Simulation summary

We ran r²SCAN+rVV10 on rev-vdW-DF2 geometries on an ordered monolayer of C6H6O (R-OH → RO* + H*, R = phenyl, H* on a surface anion) on unfunctionalized AlN(10-10) (molecular coverage 2.59 nm⁻², 2 per periodic cell) (remark: not checked against measurements) and found that its reaction energy per molecule relative to the uncoated surface and gas-phase molecules (negative = favorable) is -4.16 eV.